First-principles data

crystal  symmetry  system  functional  result
Sc2CO  R-3m  (10-14) surface  r²SCAN+rVV10  vacuum work function 3.37 eV
NbReSi  Ima2  -  DFT-r2SCAN  magnetic moment per atom 0.00 μ_B/atom
ScGe  Cmcm  -  isotropic Eliashberg theory in r²SCAN  isotropic Eliashberg Tc 0.0 K
HgIn4P4S  R3m  -  DFT-r2SCAN  κL along the highest-κ direction at 300 K (r2SCAN, BTE) 6.27 W/(m K)